Simulation summary

[HSE] monoclinic Y2ScAlN4 [C2/m, No. 12]: calculated smallest direct gap = 2.367 eV
[DFT-LDA] Hg2Pb3SSe4 [R3m] (remark: doubtful: the gap is so narrow that the bands may be crossed or inverted): calculated smallest direct gap = 0.567 eV
[vdW-DF-cx] ZrTiNi2Si2 [P-4m2]: calculated smallest direct gap = 0.810 eV
[CAM-B3LYP] tetragonal SnGeSi6 [I-4, No. 82], +2.4% (100) biaxial strain: calculated smallest direct gap = 3.596 eV
[HSE] Na2ZnSiS4 [I-4], at 2 GPa: calculated smallest direct gap = 4.555 eV, hole mass (harmonic mean over directions) = 0.713 m_e
[GW (G0W0@HSE06)] orthorhombic Au2AlGaSe4 [I222, No. 23]: calculated smallest direct gap = 1.721 eV
[GGA-PBEsol] rhombohedral RbCd4P2Sb [R-3m, No. 166], lattice parameters set to RbCd4P2As values (remark: doubtful: the gap is so narrow that the bands may be crossed or inverted): calculated smallest direct gap = 0.091 eV
[r²SCAN] rhombohedral MgCd4S3Te2 [R3m, No. 160], -3% strain applied along the [0001] axis: calculated smallest direct gap = 0.737 eV
[HSE] orthorhombic CsRb3P2Br10 [Pmm2, No. 25], at a pressure of 1.5 GPa: calculated smallest direct gap = 3.304 eV, hole mass (harmonic mean over directions) = 1.467 m_e
[evGW0@r²SCAN] SO2 [Aea2], at 2 GPa: calculated smallest direct gap = 7.391 eV
[HSE] orthorhombic PbZn3Se2Te2 [Pmm2, No. 25]: calculated smallest direct gap = 2.005 eV
[r²SCAN] orthorhombic SrIn2O4 [Ama2, No. 40], +0.75% (001) biaxial strain: calculated smallest direct gap = 1.806 eV; vs observed: unstrained SrIn2O4 (tunnel structure, Pnma): band gap 3.6 eV
[HSE] Ca3Mg6Sb2PAs3 [P31m]: calculated smallest direct gap = 2.107 eV, hole mass (harmonic mean over directions) = 0.281 m_e
[GGA-PBEsol] chalcopyrite CuGaS2, -1.2% (110) biaxial strain: calculated smallest direct gap = 0.877 eV; vs observed: unstrained CuGaS2 (chalcopyrite, I-42d): band gap 2.5 eV (298 K, direct)
[HSE06+D3(BJ)] monoclinic C4H3BrN2 [P2_1/c, No. 14]: calculated smallest direct gap = 4.512 eV
[HSE] α-Bi2O3: calculated smallest direct gap = 3.547 eV; vs observed: Bi2O3 (β, tetragonal, P-421c): band gap 2.58 eV
[TASK] trigonal MgTiF6 [P-31c, No. 163]: calculated smallest direct gap = 6.040 eV
[DFT-LDA] monoclinic Tl2Ti2O7 [C2/m, No. 12]: calculated smallest direct gap = 1.843 eV
[GW (G0W0@r²SCAN)] SnBr2 [Pnma], +3% uniaxial strain along [001], other dimensions held: calculated smallest direct gap = 3.652 eV; vs observed: unstrained SnBr2 (Pnma): band gap 3.4 eV
[GGA-PBEsol] triclinic KIBr6 [P-1, No. 2]: calculated smallest direct gap = 1.813 eV
[HSE] monoclinic SrPbNb4O12 [P2/m, No. 10]: calculated smallest direct gap = 4.308 eV
[HSE] trigonal PbSnZn2Te4 [P3m1, No. 156]: calculated smallest direct gap = 1.396 eV, median energy of the optical transitions = 4.308 eV
[GW (G0W0@HSE06)] Rb2MgIBr3 [Immm], at 3 GPa: calculated smallest direct gap = 6.673 eV
[evGW0@r²SCAN] tetragonal Ga2Se2Te [I4_1md, No. 109], +0.75% (001) biaxial strain: calculated smallest direct gap = 3.227 eV